According to r2SCAN shifted to the HSE06 gap, orthorhombic CaO10P2Zn2 [Pbcn] has a threshold energy for direct absorption of 1 per micrometer of 3.45 eV, a calculated energy difference ΔE (absorption onset minus band gap) of 0.02 eV, a threshold energy for direct absorption of 10 per micrometer of 7.81 eV, a direct absorption coefficient at 589 nm of 0.00 per μm and an ideal solar cell efficiency for a 0.5 μm thick absorber with direct absorption only of 1.2 %.

According to r2SCAN shifted to the HSE06 gap + SOC, tetragonal Cl8PbSr3 [I4/mmm] has a threshold energy for direct absorption of 1 per micrometer of 4.92 eV, a calculated energy difference ΔE (absorption onset minus band gap) of 0.38 eV, a threshold energy for direct absorption of 10 per micrometer of 4.95 eV, a direct absorption coefficient at 589 nm of 0.00 per μm and an ideal solar cell efficiency for a 0.5 μm thick absorber with direct absorption only of 0.0 %.

At the r2SCAN shifted to the HSE06 gap level, orthorhombic Co3Cs2S4 [Ibam] shows a threshold energy for direct absorption of 1 per micrometer of 2.96 eV, a calculated energy difference ΔE (absorption onset minus band gap) of 0.36 eV, a threshold energy for direct absorption of 10 per micrometer of 3.10 eV, a direct absorption coefficient at 589 nm of 0.00 per μm and an ideal solar cell efficiency for a 0.5 μm thick absorber with direct absorption only of 4.3 %.

At the r2SCAN shifted to the HSE06 gap level, K4BaF6 [R-3c] shows a threshold energy for direct absorption of 1 per micrometer of 7.87 eV, a calculated energy difference ΔE (absorption onset minus band gap) of 0.42 eV, a threshold energy for direct absorption of 10 per micrometer of 8.74 eV, a direct absorption coefficient at 589 nm of 0.00 per μm and an ideal solar cell efficiency for a 0.5 μm thick absorber with direct absorption only of 0.0 %.

At the r2SCAN+U shifted to the HSE06 gap level, hexagonal perovskite rubidium nickel chloride shows a threshold energy for direct absorption of 1 per micrometer of 4.55 eV, a calculated energy difference ΔE (absorption onset minus band gap) of 0.11 eV, a threshold energy for direct absorption of 10 per micrometer of 5.06 eV, a direct absorption coefficient at 589 nm of 0.00 per μm and an ideal solar cell efficiency for a 0.5 μm thick absorber with direct absorption only of 0.0 %.

According to r2SCAN shifted to the HSE06 gap, triclinic CdNp4O12 [P-1] has a threshold energy for direct absorption of 1 per micrometer of 2.93 eV, a calculated energy difference ΔE (absorption onset minus band gap) of 0.02 eV, a threshold energy for direct absorption of 10 per micrometer of 3.10 eV, a direct absorption coefficient at 589 nm of 0.00 per μm and an ideal solar cell efficiency for a 0.5 μm thick absorber with direct absorption only of 5.3 %.

At the r2SCAN shifted to the HSE06 gap level, BaAg2O2 [I41/amd] shows a threshold energy for direct absorption of 1 per micrometer of 3.48 eV, a calculated energy difference ΔE (absorption onset minus band gap) of 0.42 eV, a threshold energy for direct absorption of 10 per micrometer of 3.61 eV, a direct absorption coefficient at 589 nm of 0.00 per μm and an ideal solar cell efficiency for a 0.5 μm thick absorber with direct absorption only of 1.5 %.

According to r2SCAN shifted to the HSE06 gap, monoclinic lanthanum pentaphosphate [P2_1/c] has a threshold energy for direct absorption of 1 per micrometer of 7.61 eV, a calculated energy difference ΔE (absorption onset minus band gap) of 0.04 eV, a threshold energy for direct absorption of 10 per micrometer of 7.92 eV, a direct absorption coefficient at 589 nm of 0.00 per μm and an ideal solar cell efficiency for a 0.5 μm thick absorber with direct absorption only of 0.0 %.

At the r2SCAN shifted to the HSE06 gap level, orthorhombic sodium plumbite [Pbcn] shows a threshold energy for direct absorption of 1 per micrometer of 3.51 eV, a calculated energy difference ΔE (absorption onset minus band gap) of 0.17 eV, a threshold energy for direct absorption of 10 per micrometer of 3.65 eV, a direct absorption coefficient at 589 nm of 0.00 per μm and an ideal solar cell efficiency for a 0.5 μm thick absorber with direct absorption only of 1.2 %.

According to r2SCAN+rVV10 shifted to the HSE06 gap, monoclinic Br8LiPu2Rb [P2/m] has a threshold energy for direct absorption of 1 per micrometer of 3.83 eV, a calculated energy difference ΔE (absorption onset minus band gap) of 0.78 eV, a threshold energy for direct absorption of 10 per micrometer of 4.97 eV, a direct absorption coefficient at 589 nm of 0.00 per μm and an ideal solar cell efficiency for a 0.5 μm thick absorber with direct absorption only of 1.1 %.

At the r2SCAN+rVV10 shifted to the HSE06 gap level, orthorhombic BrClI2 [Cmc2_1] shows a threshold energy for direct absorption of 1 per micrometer of 2.86 eV, a calculated energy difference ΔE (absorption onset minus band gap) of 0.24 eV, a threshold energy for direct absorption of 10 per micrometer of 3.02 eV, a direct absorption coefficient at 589 nm of 0.00 per μm and an ideal solar cell efficiency for a 0.5 μm thick absorber with direct absorption only of 5.8 %.

According to r2SCAN+rVV10 shifted to the HSE06 gap, triclinic H2O12Si4Zn3 [P-1] has a threshold energy for direct absorption of 1 per micrometer of 6.70 eV, a calculated energy difference ΔE (absorption onset minus band gap) of 0.86 eV, a threshold energy for direct absorption of 10 per micrometer of 7.46 eV, a direct absorption coefficient at 589 nm of 0.00 per μm and an ideal solar cell efficiency for a 0.5 μm thick absorber with direct absorption only of 0.0 %.